Compound & System & Functional & Remark & Result \\
\hline
an O vacancy holding two H in amorphous In-Zn oxide (In:Zn = 1:2) & Fermi level at the conduction band minimum, against ½O2 and ½H2 & HISS & a learned potential made the glass; not checked against measurements & standard deviation of the defect formation energy across sites (q = +2) 0.31 eV; standard deviation of the defect formation energy across sites (q = 0) 0.65 eV \\
substitutional chlorine impurity (Cl_O) in low-density (5.53 g cm⁻³) amorphous InGaZnO4 & EF − E_CBM = 0, vs. ½Cl2 and ½O2 & DFT-r2SCAN & a learned potential made the glass; not checked against measurements & standard deviation of the defect formation energy across sites (q = +1) 0.54 eV \\
one Cl atom replacing one O atom in amorphous In-Ga oxide (In:Ga atomic ratio 1:1) & EF − E_CBM = 0, vs. ½Cl2 and ½O2 & DFT-HSE06 & a learned potential made the glass; not checked against measurements; some of its traps are shallow in r2SCAN, and may ionise in a larger cell & standard deviation of the defect formation energy across sites (q = -1) 0.54 eV \\
O interstitial in 2:1:1 (In:Ga:Zn) amorphous In-Ga-Zn oxide & Fermi energy at EC, chemical potential set by ½O2 & HSE06 (relaxed in HSE06) & a learned potential made the glass; not checked against measurements, and a related check on crystals missed & standard deviation of the defect formation energy across sites (q = 0) 0.17 eV; standard deviation of the defect formation energy across sites (q = -1) 0.23 eV; standard deviation of the defect formation energy across sites (q = -2) 0.38 eV \\
one N atom replacing one O atom in amorphous In-Ga oxide (In:Ga atomic ratio 3:1) & EF − E_CBM = 0, vs. ½N2 and ½O2 & DFT-HSE06 & a learned potential made the glass; not checked against measurements, and a related check on crystals missed; a single hole may be bound too weakly & standard deviation of the defect formation energy across sites (q = 0) 0.18 eV \\
vacant O site in amorphous In–Ga–Zn oxide (In:Ga:Zn = 10:1:1) & Fermi energy at EC, chemical potential set by ½O2 & DD-PBE0 & a learned potential made the glass; not checked against measurements & standard deviation of the defect formation energy across sites (q = +2) 0.65 eV \\
N occupying the oxygen site in amorphous 2:3:1 In-Ga-Zn oxide & EF − E_CBM = 0, vs. ½N2 and ½O2 & HSE06 (relaxed in HSE06) & a learned potential made the glass; not checked against measurements, and a related check on crystals missed & standard deviation of the defect formation energy across sites (q = +1) 0.46 eV; standard deviation of the defect formation energy across sites (q = 0) 0.16 eV; standard deviation of the defect formation energy across sites (q = -1) 0.16 eV \\
one Cl atom replacing one O atom in amorphous In-Zn oxide (In:Zn atomic ratio 1:3) & EF − E_CBM = 0, vs. ½Cl2 and ½O2 & HISS & a learned potential made the glass; not checked against measurements; some sites trap no further electrons & standard deviation of the defect formation energy across sites (q = +1) 0.51 eV \\
H_O (one H on an O site) in amorphous Ga2O3 & EF − E_CBM = 0, vs. ½O2 and ½H2 & HSE06 (relaxed in HSE06) & a learned potential made the glass; not checked against measurements & standard deviation of the defect formation energy across sites (q = +1) 0.40 eV; standard deviation of the defect formation energy across sites (q = -1) 0.38 eV \\
N on O's site in amorphous In-Ga-Zn oxide (In:Ga:Zn = 1:2:1) & Fermi level at the conduction band minimum, against ½N2 and ½O2 & DFT-r2SCAN & a learned potential made the glass; not checked against measurements, and a related check on crystals missed & standard deviation of the defect formation energy across sites (q = +1) 0.52 eV; standard deviation of the defect formation energy across sites (q = -1) 0.31 eV \\
one H substituting for O in amorphous In-Sn-Zn oxide (In:Sn:Zn = 3:1:2) & EF − E_CBM = 0, vs. ½O2 and ½H2 & DD-PBE0 & a learned potential made the glass; not checked against measurements & standard deviation of the defect formation energy across sites (q = +1) 0.32 eV \\
one N atom replacing one O atom in amorphous Ga-Zn oxide (Ga:Zn atomic ratio 1:5) & EF − E_CBM = 0, vs. ½N2 and ½O2 & DFT-r2SCAN & a learned potential made the glass; not checked against measurements, and a related check on crystals missed; a single hole may be bound too weakly & standard deviation of the defect formation energy across sites (q = 0) 0.16 eV \\